With r²SCAN+rVV10, we obtain for the etch step SF6(g) → F (on 1 W) + SF5 (on 1 O) (SF6 breaking its S-F bond) on bare monoclinic WO3(001) (1.08 nm² cell) a ZPE correction to the activation energy from the adsorbed state of -0.02 eV, a ZPE correction to E_TS (referenced to separated reactants) of 0.00 eV, a ZPE correction to E_ads before reaction of 0.02 eV and a zero-point vibrational energy correction to the reaction energy, separated reactants to product of 0.03 eV.
Calculations on the reaction SiH2Cl* + H* → SiH2* + HCl(g) (elimination from an adsorbed fragment; the group's Cl leaves with the other site's H, and its Si atom bonds to that site) at an atom of a step's edge and a top atom bonded to it (Si-SiH2Cl and C-H) on otherwise H-covered 4H-SiC(000-1) with bilayer steps (2.62 nm² cell) with r²SCAN+rVV10 yield a zero-point correction to the activation barrier of -0.10 eV and a change in the reaction energy on including ZPE, with the products fully separated of -0.15 eV.
With r²SCAN+rVV10, we obtain for the ligand transfer F* + SiCl2(CH3)2 → Cl* + SiFCl(CH3)2, which hands Cl to the added Ga atom (originally bonded to 6 F) on GaF₃(011̄2) plus one GaF₃ unit (2.01 nm² cell) a ZPE correction to the activation energy from the adsorbed state of -0.02 eV, a ZPE correction to E_TS (referenced to separated reactants) of -0.01 eV and a ZPE correction to E_ads before reaction of 0.01 eV.
With r²SCAN+rVV10, we obtain for the reaction Zn(C2H5)2(g) → ZnC2H5* + C2H5* (dissociative adsorption; ZnC2H5 goes to the Sb atom and C2H5 to the In atom) at two bonded surface atoms (bare In and bare Sb) on clean InSb(110) surface (1.80 nm² cell) a ZPE correction to the activation barrier, relative to the adsorbed state of 0.00 eV, a zero-point vibrational energy (ZPVE) correction to the TS energy, relative to the separated reactants of -0.01 eV, a ZPE(adsorbed state before reaction) − ZPE(separated reactants) of -0.01 eV and a zero-point vibrational energy (ZPVE) correction to the reaction energy of the product relative to the separated reactants of 0.00 eV.
Calculations on the reaction AlMe3 → AlMe2* + Me* (dissociative adsorption) on clean InAs(110) (1.57 nm² cell) with r²SCAN+rVV10 yield a ZPE correction to the activation barrier, relative to the adsorbed state of -0.01 eV, a zero-point vibrational energy (ZPVE) correction to the TS energy, relative to the separated reactants of 0.05 eV, a ZPE(adsorbed state before reaction) − ZPE(separated reactants) of 0.06 eV and a zero-point vibrational energy (ZPVE) correction to the reaction energy of the product relative to the separated reactants of 0.05 eV.
With r²SCAN+rVV10, we obtain for the reaction Si(OEt)4 → Si(OEt)3* + OEt* (dissociative adsorption) on bare TiN(100) (1.16 nm² cell) (remark: crowded by its periodic images) a ZPE correction to the activation barrier, relative to the adsorbed state of -0.05 eV and a zero-point vibrational energy (ZPVE) correction to the TS energy, relative to the separated reactants of -0.04 eV.
Calculations on the reaction OH* + MeOH → OMe* + H2O (surface group's replacement) on hydroxylated monoclinic HfO₂(1̄11), with 2.3 terminal OH and 2.3 bridging OH per nm² (1.31 nm² cell) with r²SCAN+rVV10 yield a ZPE correction to the activation energy relative to the adsorbed state of -0.01 eV, a ZPE contribution to the barrier height measured from the separated reactants of 0.06 eV, a change in zero-point energy upon adsorption, before any reaction of 0.07 eV and a reaction zero-point energy change ΔZPE (infinitely separated reactants to infinitely separated products) of -0.04 eV.
Calculations on the reaction B-O-H* + ZrCl4 → B-O-ZrCl3* + HCl (next cycle's ligand exchange; following O-H* + BCl3 → O-BCl2* + HCl and then O-BCl2* + H2O → O-BCl(OH)* + HCl and then O-BCl(OH)* + H2O → O-B(OH)2* + HCl; the grafted B is bonded to one O of the surface) on α-cristobalite SiO₂(101) surface with 4.9 single silanol groups/nm² (1.63 nm² cell) with r²SCAN+rVV10 yield a ZPE correction to the activation energy relative to the adsorbed state of -0.15 eV, a ZPE contribution to the barrier height measured from the separated reactants of -0.13 eV, a change in zero-point energy upon adsorption, before any reaction of 0.01 eV and a reaction zero-point energy change ΔZPE (infinitely separated reactants to infinitely separated products) of -0.14 eV.
Calculations on the reaction B(C2H5)2* → BC2H5* + H* + C2H4(g) (β-hydride elimination; the group's β H atom goes to a surface Ge atom that is three or more bonds from its site) at the two atoms of one dimer (Ge-B(C2H5)2 and Ge-H) on otherwise clean Si(001)-(2×1) with a Ge top layer (2.36 nm² cell) with r²SCAN+rVV10 (remark: the saddle covers only part of the step) yield a zero-point correction to the activation barrier of -0.20 eV.
Calculations on the reaction NH3(g) + CH3* → NH2* + CH4(g) (exchange with a surface group; the molecule's H atom bonds to the surface group's C atom, and the rest of the molecule stays on the surface) at a surface Ga atom on In₀.₂₅Ga₀.₇₅N (101̄0) surface, otherwise clean (a neighbouring N bears H, 1.39 nm² cell) with r²SCAN+rVV10 (remark: one random arrangement of the alloy; the saddle covers only a later part of the step) yield a ZPE correction to the activation barrier, relative to the adsorbed state of -0.16 eV and a zero-point vibrational energy (ZPVE) correction to the TS energy, relative to the separated reactants of -0.03 eV.
Calculations on the reaction Ta(NMe2)5 → Ta(NMe2)4* + NMe2* (dissociative adsorption) on uncovered Ge(100)-p(2×2) with buckled surface dimers (1.28 nm² cell) with r²SCAN+rVV10 yield a ZPE correction to the activation barrier, relative to the adsorbed state of -0.03 eV, a zero-point vibrational energy (ZPVE) correction to the TS energy, relative to the separated reactants of -0.03 eV, a ZPE(adsorbed state before reaction) − ZPE(separated reactants) of 0.00 eV and a zero-point vibrational energy (ZPVE) correction to the reaction energy of the product relative to the separated reactants of 0.02 eV.
Calculations on the reaction GaCl3(g) → GaCl2* + Cl* (dissociative adsorption) at two atoms of one trimer (bare As and bare As) on GaAs(111)B-2×2 free of foreign adsorbates (1.66 nm² cell) with r²SCAN+rVV10 yield a ZPE correction to the activation barrier, relative to the adsorbed state of -0.02 eV, a zero-point vibrational energy (ZPVE) correction to the TS energy, relative to the separated reactants of -0.01 eV, a ZPE(adsorbed state before reaction) − ZPE(separated reactants) of 0.02 eV and a zero-point vibrational energy (ZPVE) correction to the reaction energy of the product relative to the separated reactants of 0.01 eV.